{"compound": "YSc5Se3S3", "space_group": "No. 8", "method": "r2SCAN", "density of states within about 0.4 eV of the Fermi level [states/eV per atom]": 0.320, "highest zone-centre vibration of the computed cell [cm⁻¹]": 354.6, "energy of mixing from Sc2SeS and Y2SeS in the R3m structure [meV/atom]": 20.23}
{"compound": "HfTi5N6", "space_group": "No. 123", "method": "vdW-DF-cx", "density of states within about 0.4 eV of the Fermi level [states/eV per atom]": 0.397}
{"compound": "BaYZn4", "space_group": "No. 12", "method": "r²SCAN+SOC", "density of states within about 0.4 eV of the Fermi level [states/eV per atom]": 0.659}
{"compound": "ZrPd2Au", "space_group": "No. 69", "method": "LDA (VWN)", "density of states within about 0.4 eV of the Fermi level [states/eV per atom]": 0.342}
{"compound": "Pt3Cd", "space_group": "R-3m", "method": "HSE06", "density of states within about 0.4 eV of the Fermi level [states/eV per atom]": 0.682}
{"compound": "Fe2CoSi", "space_group": "No. 119", "method": "HSE06", "density of states within about 0.4 eV of the Fermi level [states/eV per atom]": 0.193, "spin polarisation near the Fermi level [%]": 23.05, "largest spin moment on one atom [μB]": 3.177}
{"compound": "312 MAX phase Ti3C2Ge", "system": "(0001) plane strained biaxially by +0.8%", "method": "optB88-vdW", "density of states within about 0.4 eV of the Fermi level [states/eV per atom]": 0.339}
{"compound": "Nb4Ni4SiGe3", "space_group": "No. 107", "system": "+1.5% strain applied along the [110] axis", "method": "PBEsol", "density of states within about 0.4 eV of the Fermi level [states/eV per atom]": 0.722, "energy relative to the unstrained cell [meV/atom]": 1.762, "uniaxial stress, positive in tension [GPa]": 2.573}
{"compound": "RuGe", "space_group": "No. 62", "system": "at the lattice parameters of NiGe", "method": "r2SCAN", "density of states within about 0.4 eV of the Fermi level [states/eV per atom]": 0.757, "highest zone-centre vibration of the computed cell [cm⁻¹]": 331.1}
{"compound": "NbPd3", "space_group": "Fmmm", "method": "HSEsol", "density of states within about 0.4 eV of the Fermi level [states/eV per atom]": 0.338}
{"compound": "titanium(IV) selenide (TiSe2)", "space_group": "No. 227", "system": "at the lattice parameters of TiS2", "method": "r²SCAN+rVV10", "density of states within about 0.4 eV of the Fermi level [states/eV per atom]": 0.240}
{"compound": "Ca4Co2NiPtN4", "space_group": "Fmmm", "method": "HSE06", "density of states within about 0.4 eV of the Fermi level [states/eV per atom]": 0.295, "shear modulus (Hill average) [GPa]": 60.31, "Young's modulus (Hill average) [GPa]": 154.8, "highest zone-centre vibration of the computed cell [cm⁻¹]": 907.4, "energy of mixing from Ca2CoNiN2 and Ca2CoPtN2 in the Pmmm structure [meV/atom]": -10.30, "Poisson's ratio (Hill average)": 0.283}
{"compound": "YHfB4", "space_group": "No. 191", "system": "periodic 1/1 multilayer", "method": "HSE06", "density of states within about 0.4 eV of the Fermi level [states/eV per atom]": 0.180, "shear modulus (Hill average) [GPa]": 215.3, "Young's modulus (Hill average) [GPa]": 482.2, "elastic constant C11 [GPa]": 518.3, "elastic constant C12 [GPa]": 44.43, "elastic constant C13 [GPa]": 91.59}
{"compound": "Co2Pd5Pt", "space_group": "No. 139", "method": "optB86b-vdW", "density of states within about 0.4 eV of the Fermi level [states/eV per atom]": 1.463, "spin polarisation near the Fermi level [%]": -56.09, "largest spin moment on one atom [μB]": 2.019}
{"compound": "CaLaGaSi", "space_group": "No. 38", "method": "r2SCAN", "density of states within about 0.4 eV of the Fermi level [states/eV per atom]": 0.451}
{"compound": "Ni6In5Sn", "space_group": "No. 155", "system": "applied [0001]–[1-100] shear of +2.25%", "method": "PBEsol", "density of states within about 0.4 eV of the Fermi level [states/eV per atom]": 0.542, "energy relative to the unstrained cell [meV/atom]": 1.352, "shear stress [GPa]": 1.133}
{"compound": "CuAg7Ge", "space_group": "No. 44", "method": "r2SCAN", "density of states within about 0.4 eV of the Fermi level [states/eV per atom]": 0.266, "highest zone-centre vibration of the computed cell [cm⁻¹]": 156.2, "energy of mixing from Cu8Ge and Ag8Ge in the I4/mmm structure [meV/atom]": 43.62}
{"compound": "Ti3MoNi2", "space_group": "No. 123", "method": "AM05", "density of states within about 0.4 eV of the Fermi level [states/eV per atom]": 1.113}
{"compound": "MnFe2Al3", "space_group": "Cmmm", "method": "HSE06", "density of states within about 0.4 eV of the Fermi level [states/eV per atom]": 0.339, "spin polarisation near the Fermi level [%]": -29.13, "largest spin moment on one atom [μB]": 4.105}
{"compound": "CdHgBi2As2", "space_group": "No. 6", "method": "rev-vdW-DF2", "density of states within about 0.4 eV of the Fermi level [states/eV per atom]": 0.353}
{"compound": "CaLaGa2Si2", "space_group": "No. 164", "method": "PBEsol", "density of states within about 0.4 eV of the Fermi level [states/eV per atom]": 0.382, "highest zone-centre vibration of the computed cell [cm⁻¹]": 374.4}
{"compound": "SrAg2PbGe", "space_group": "C2", "method": "PBEsol", "density of states within about 0.4 eV of the Fermi level [states/eV per atom]": 0.310}
{"compound": "Pt4Al3GaGe4", "space_group": "No. 215", "method": "r²SCAN+SOC", "remark": "doubtful", "density of states within about 0.4 eV of the Fermi level [states/eV per atom]": 0.275}
{"compound": "Ti3Pb", "space_group": "Cmcm", "method": "BEEF-vdW", "density of states within about 0.4 eV of the Fermi level [states/eV per atom]": 1.328}